DFT results

With DFT (r2SCAN), we obtain for ordered Ga0.5Al0.5As (#156) a unit-cell parameter a of 4.000 angstrom and a cell length c of 26.34 angstrom.